Computed values

With r2SCAN molecular dynamics, we obtain for the recoil ejection of Br from the surface of initially bare Si(100), with buckled dimers (p(2×2)), then modified (added Br: 5.1 per nm²) (kick along the outward normal to the Br atom, which has 1 Br-Si bond to the surface and is outermost, 1.18 nm² cell at 0 K, one trajectory after a recoil of 4.966 eV) an outward normal displacement of Br at t = 16.03 fs of 0.54 Å, an outward normal displacement of Br at t = 34.46 fs of 1.07 Å, an outward normal displacement of Br at t = 52.82 fs of 1.51 Å, an outward normal displacement of Br at t = 80.64 fs of 2.03 Å, an outward normal displacement of Br at t = 112.44 fs of 2.50 Å and an outward normal displacement of Br at t = 152.18 fs of 3.02 Å.